Calculations on thermal ALD of Cu on Cu(111) from [Cu(iPrNC(CH3)NiPr)]2 and O$_3$, in that order (doses: 10 Pa for 2 s then 100 Pa for 10 s, with 5 s purges, iPr-amd: N,N'-diisopropylacetamidinate) with a mean-field microkinetic model on r²SCAN+rVV10//rev-vdW-DF2 (worse than guessing on published processes) (remark: this model missed its lab check; the growth of metal is probably false, as such processes give oxides; the precursor already loosens a ligand as it lands; the model has no sink for the precursor's carbon, so any that stays limits growth; saturation is unsure, as dense layers rebuild the surface; no growth of Cu, with solid CuO favoured; that may be false, as this functional puts deposition too far uphill) yield a net Cu gain per ALD cycle at a substrate temperature of 100 °C of 0.00 atoms/nm² and a net Cu gain per ALD cycle at a substrate temperature of 200 °C of 0.00 atoms/nm².